## YVNi4 intermetallic (#216)
rMS-RPBEl results
remark: not the ground state
density of states within about 0.2 eV of the Fermi level: 0.935 states/eV per atom
spin polarisation near the Fermi level: 31.00 %
largest spin moment on one atom: 2.330 μB

## C4H8N2S2 (#15), under an applied pressure of 6 GPa
rVV10 results
mean electron mass: 1.79 electron masses

## Al6N2P3As (P3m1), at 8 GPa
LDA results
calculated band gap: 0.00 eV

## Na2ZnSnTe4 (I-4)
B3LYP results
calculated band gap: 2.30 eV

## Ag3Ni3Al intermetallic (#160)
PBEsol results
density of states within about 0.2 eV of the Fermi level: 0.679 states/eV per atom
spin polarisation near the Fermi level: -13.37 %
largest spin moment on one atom: 0.263 μB

## manganese molybdenum nitride (Mn2MoN) (#160)
HSE06 results
density of states within about 0.2 eV of the Fermi level: 0.407 states/eV per atom
spin polarisation near the Fermi level: 4.44 %
largest spin moment on one atom: 2.997 μB

## magnesium cadmium telluride (MgCd3Te4) (#115)
PBEsol results
calculated band gap: 1.04 eV

## C18H14O2Se2 (P-1)
r2SCAN+D3(BJ) results
volume: 10.6 Å³ per atom

## CaSbNO2 (#140)
sX-LDA results
calculated smallest direct gap: 1.243 eV

## Nb5Ta4Co intermetallic (#123)
SevenNet-l3i5 (machine-learned potential) results
lowest optical phonon at the zone centre (negative if imaginary): 20.62 cm⁻¹

## KAlSeS (#1)
HSE06 results
density: 2.508 g/cm³
mean distance to the nearest neighbour: 2.538 Å
lattice constant a: 7.632 Å
lattice constant b: 7.707 Å
lattice constant c: 8.175 Å

## TaCo2 intermetallic (#227)
rVV10 results
density of states within about 0.2 eV of the Fermi level: 1.448 states/eV per atom
spin polarisation near the Fermi level: -20.31 %
largest spin moment on one atom: 0.339 μB

## C2N4O4Te3 (#15), [010] axis strained uniaxially by -2.4%
r2SCAN+D3(BJ) results
energy relative to the unstrained cell: 1.725 meV/atom
uniaxial stress, positive in tension: -1.367 GPa

## Sc4PAsBi2 (Cmmm), P2/m order with 62% unlike pairs
PET-MAD-S 1.6 (machine-learned potential) results
energy relative to the P2/m order with 46% unlike pairs: 130.2 meV/atom

## sodium calcium lutetium fluoride (NaCaLuF6) (#143)
HSE06 results
energy of formation: -3.90 eV per atom

## AuAsO4 (#15)
r²SCAN results
volume: 15.3 Å³ per atom

## magnesium mercury selenide (MgHgSe2) (#1)
PET-OMAD-S (machine-learned potential) results
volume: 27.4 Å³ per atom

## Ag3HgSe2 (R32)
SCAN results
calculated band gap: 0.00 eV

## MnAu6Ag2 intermetallic (#12)
PET-OMat-S (machine-learned potential) results
shear modulus (Hill average): 26.29 GPa
Young's modulus (Hill average): 73.43 GPa
Poisson's ratio (Hill average): 0.396
longitudinal speed of sound in a polycrystal: 3.168 km/s
transverse speed of sound in a polycrystal: 1.312 km/s
elastic Debye temperature: 170.1 K

## MoAsO5 (#15), under an applied pressure of 4 GPa
PBEsol results
density of states within about 0.4 eV of the Fermi level: 0.358 states/eV per atom
spin polarisation near the Fermi level: 46.22 %
largest spin moment on one atom: 0.781 μB

## silver bismuth gallium selenide (Ag2BiGaSe4) (#12), lattice parameters set to Ag2BiInSe4 values
r²SCAN results
mean distance to the nearest neighbour: 2.784 Å
mean distance from the Ga site to its 6 nearest neighbours: 2.746 Å

## BaSrNi2Zn2Ge4 (#21), under an applied pressure of 12 GPa
HSE06 results
calculated band gap: 0.00 eV

## Ti2NbCo8Al intermetallic (#69)
r²SCAN results
longest distance from Nb to its first shell of neighbours: 2.753 Å

## Ge4SeTe3 (Cm), +3.6% shear strain between [010] and [001]
HSE06 results
mean distance to the nearest neighbour: 2.707 Å
shortest distance from Te to its first shell of neighbours: 2.780 Å
longest distance from Te to its first shell of neighbours: 3.404 Å

## Hf3TiIr6 intermetallic (#38)
PBEsol results
density of states within about 0.2 eV of the Fermi level: 0.797 states/eV per atom

## Sr6CSCl6 (#123)
SevenNet-0 (machine-learned potential) results
energy of formation: -1.94 eV per atom

## Cu4Al2InBS8 (C2), +1% biaxial strain in the (001) plane
SCAN results
hole mass (harmonic mean over directions): 0.918 m_e

## Ta3Ti2W3 intermetallic (#71), [001] axis strained uniaxially by -1.6%
OFR2 results
density of states within about 0.2 eV of the Fermi level: 1.082 states/eV per atom

## tantalum niobium rhenium selenide (Ta2NbReSe8) (#25)
r2SCAN+rVV10 results
volume: 21.7 Å³ per atom

## nickel zinc oxide (Ni3ZnO7) (#148)
DD-RSH-CAM results
calculated band gap: 3.05 eV

## strontium lanthanum zinc silicide (SrLaZn2Si2) (#164), biaxially strained by +1.5% in the (0001) plane
r²SCAN results
density of states within about 0.2 eV of the Fermi level: 0.372 states/eV per atom
energy relative to the unstrained cell: 5.078 meV/atom
mean in-plane stress, positive in tension: 2.345 GPa

## MoSn2S5Se (Cm)
r2SCAN+rVV10 results
remark: doubtful: the gap is so narrow that the bands may be crossed or inverted
calculated band gap: 0.03 eV